Calculated properties

SbB<sub>7</sub>N<sub>8</sub> (space group Cm, no. 8) (-0.75% [010] uniaxial strain) was studied in GFN1-xTB (tight binding), where its volume per atom equals 10.9 Å^3/atom. RhSn (space group P213) (+0.5% uniaxial strain along [110]) was studied in DFT-LDA (remark: doubtful), where its D(E) averaged from about 0.2 eV below to about 0.2 eV above E<sub>F</sub> equals 0.234 states/eV per atom.